Simulation summary

- aqueous cleavage of the Hf-O bond of Hf(OH)3-OZr(OH)3 (a cluster model of doped or mixed HfO2) by HF2⁻, 3 further explicit waters, etchant at 1 mol/L, a path on which the metal first binds the new group: ωB97M-V/SMD//B3LYP-D4 (remark: this method missed its lab check; the metal has fewer neighbors than in many solids, so may react far more easily than its film; the metal may hold too few waters; ωB97M-V's barriers on metals are below measured ones; forms with a further bridge, which can be much lower, were left out) gas-phase electronic part of the Gibbs energy barrier at 25 °C 62.6 kJ/mol, continuum solvation part of the Gibbs energy barrier at 25 °C 5.0 kJ/mol, zero-point part of the Gibbs energy barrier at 25 °C -6.7 kJ/mol, thermal enthalpy part of the Gibbs energy barrier at 25 °C 0.5 kJ/mol, entropic (-TΔS) part of the Gibbs energy barrier at 25 °C -3.2 kJ/mol
- hydrolysis of the Si–H bond of Si(OH)F2-H in water, 3 further explicit waters, in pure water, associative path: ωB97M-V/SMD//B3LYP-D4 (remark: this method missed its lab check) gas-phase electronic part of the Gibbs energy barrier at 25 °C 77.1 kJ/mol, continuum solvation part of the Gibbs energy barrier at 25 °C -36.2 kJ/mol, zero-point part of the Gibbs energy barrier at 25 °C -2.5 kJ/mol, thermal enthalpy part of the Gibbs energy barrier at 25 °C -0.5 kJ/mol, entropic (-TΔS) part of the Gibbs energy barrier at 25 °C 39.5 kJ/mol
- Si–Si bond rupture in aqueous medium with HF as the etching species (silicon represented by the cluster SiH2(SiH3)–SiH3), 3 further explicit waters, etchant at 1 mol/L, direct path with no adduct: ωB97M-V/SMD//B3LYP-D4 (remark: this method missed its lab check) gas-phase electronic part of the Gibbs energy barrier at 25 °C 114.1 kJ/mol, continuum solvation part of the Gibbs energy barrier at 25 °C -45.8 kJ/mol, zero-point part of the Gibbs energy barrier at 25 °C -7.1 kJ/mol, thermal enthalpy part of the Gibbs energy barrier at 25 °C 4.3 kJ/mol, entropic (-TΔS) part of the Gibbs energy barrier at 25 °C 38.3 kJ/mol
- HF-induced Ge-H cleavage in Ge(GeH3)F2-H (Ge cluster model, aqueous), 3 further explicit waters, etchant at 1 mol/L, associative path: ωB97M-V/SMD//B3LYP-D4 (remark: this method missed its lab check; ωB97M-V's barriers for Ge and SiGe are far above those from measured etch rates) gas-phase electronic part of the Gibbs energy barrier at 25 °C 62.4 kJ/mol, continuum solvation part of the Gibbs energy barrier at 25 °C 11.7 kJ/mol, zero-point part of the Gibbs energy barrier at 25 °C -4.8 kJ/mol, thermal enthalpy part of the Gibbs energy barrier at 25 °C 2.7 kJ/mol, entropic (-TΔS) part of the Gibbs energy barrier at 25 °C 44.8 kJ/mol